DFT results

formula; space group; method; formation energy [eV/atom]
Pd6AuSn2; C2/m; r2SCAN; -0.39
Cu3GaGe; Pmmn; r2SCAN; 0.01
Sc2Pd8As; P4/mmm; r2SCAN; -0.80
TaNbCS2; P3m1; r2SCAN+rVV10; -1.07
RbPuGeSe3; P21/m; r2SCAN+rVV10; -1.27
K2Pt(PO4)2; P-3; r2SCAN; -2.01
NiIn6; P4/mmm; r2SCAN; -0.03
Ca3InN3; P21/c; r2SCAN; -0.76